Computed values

With HSE06 on r²SCAN geometries, we obtain for an O atom (bonded to 2 In, 1 Ga and 1 Zn; 3.10 Å from the defect) at an O vacancy holding one H (charge -1; as H on metal; the missing O was bonded to 1 In, 1 Ga and 2 Zn; nearest metals Zn at 1.7 Å, Ga at 2.0 Å, Zn at 2.3 Å, In at 2.5 Å and Zn at 3.2 Å) in a-InGaZnO₄ at a low density of 4.75 g/cm³ (remark: such values missed their lab check; a learned potential made the glass; it may ionize in a larger cell; metals trap two of the electrons, and in HSE06 such forms are almost never as stable as charge +1) a quadrupole coupling C_Q of ¹⁷O of -2.76 MHz.